## gaseous Mo(NH2)2, name: diamidomolybdenum
ωB97M-V//ωB97X-D3(BJ) results
Mo 5s AO contribution to the ionized MO (vertical ionization): 41 %
Mo 4d AO contribution to the ionized MO (vertical ionization): 38 %
N 2p AO contribution to the ionized MO (vertical ionization): 16 %
weight of the vertical-ionisation hole orbital outside the span of the occupied free-atom shells: 6 %
root-mean-square radius of the orbital emptied on vertical ionisation: 1.7 angstrom

## gaseous Mo(NtBu)(NH2), name: amido(tert-butylimido)molybdenum
ωB97M-V//ωB97X-D3(BJ) results
Mo 5s AO contribution to the ionized MO (vertical ionization): 47 %
Mo 4d AO contribution to the ionized MO (vertical ionization): 41 %
N 2p AO contribution to the ionized MO (vertical ionization): 6 %
root-mean-square radius of the orbital emptied on vertical ionisation: 1.7 angstrom